Calculated properties

At the LDA+SOC level, GeSi4C (No. 44) (fixed SnSi4C cell) shows a density of electronic states g(E) within roughly 0.2 eV on either side of the Fermi level of 0.051 states/eV per atom.
According to rev-vdW-DF2, Ta4NbW (No. 12) ((010)-plane biaxial strain: +1.6%) has a density of electronic states g(E) within roughly 0.2 eV on either side of the Fermi level of 1.186 states/eV per atom, a strain energy of 7.924 meV atom⁻¹ and an average in-plane normal stress (+ tensile, − compressive) of 4.262 GPa.
According to MS-B86bl, Cu2IrGa (No. 123) has a density of electronic states g(E) within roughly 0.2 eV on either side of the Fermi level of 0.310 states/eV per atom and a Fermi velocity averaged over the Fermi surface of 5.982 10⁵ m/s.
At the HSE level, Cd4SnSe5 (I4/mmm) shows a density of electronic states g(E) within roughly 0.2 eV on either side of the Fermi level of 0.085 states/eV per atom.
According to r²SCAN+SOC, VNbN2 (Pmm2) has a density of electronic states g(E) within roughly 0.2 eV on either side of the Fermi level of 0.107 states/eV per atom.
According to SCAN, cubic Laves phase NbCr2 (uniaxial strain ∥ [110]: +2.4%) has a density of electronic states g(E) within roughly 0.2 eV on either side of the Fermi level of 1.039 states/eV per atom.
At the r²SCAN+rVV10 level, Nb3CoAl3Si2 (No. 189) shows a density of electronic states g(E) within roughly 0.2 eV on either side of the Fermi level of 0.431 states/eV per atom.
At the HSE06+D3(BJ) level, 1T-tantalum diselenide shows a density of electronic states g(E) within roughly 0.2 eV on either side of the Fermi level of 0.374 states/eV per atom and a Fermi velocity averaged over the Fermi surface of 7.123 10⁵ m/s.